## the reaction HCOOH* → HCOO* + H* on Mo(321) precovered with 5.4 I per nm², 1.11 nm² cell
harmonic transition-state theory on RPBE//rev-vdW-DF2 results
remark: any barrier to entering the layer is left out
log10 of the reactive sticking probability at 300 °C, assuming no blocking by the layer: -11.5

## reaction Al(C2H5)2(Cp)* → Al(C2H5)(Cp)* + C2H5* on Al-terminated NiAl(100)
harmonic transition-state theory on RPBE//rev-vdW-DF2 results
log10 of the reactive sticking coefficient at 300 °C: -1.0